Calculated properties

RbAgCu2H4 in F-43m | r2SCAN-L | volume 13.1 Å³/atom
theta-Al2O3 in C2/m | r2SCAN | hole eff. mass (directional harmonic avg.) 4.024 m0